Calculated properties

reaction chd* → cyclo[CH2CHCHCHCHCH]* + H* on Ru(0001) precovered with 1.9 (EtCp) per nm², 1.59 nm² cell, chd: 1,3-cyclohexadiene by rev-vdW-DF2 (remark: this method missed its lab check on clean surfaces' barriers; the clean surface's cell may differ in width) → ETS(covered) − ETS(clean), both relative to the gas phase 0.58 eV
surface reaction CH3OH(ads) → CH3O(ads) + H(ads) on Cp-covered Mo(110) (2.3 Cp nm⁻²), 1.75 nm² cell by rev-vdW-DF2 (remark: this method missed its lab check on clean surfaces' barriers; the barrier may be too high, as the path starts above the reactants' lowest state; the clean surface's cell may differ in width) → ETS(covered) − ETS(clean), both relative to the gas phase 0.26 eV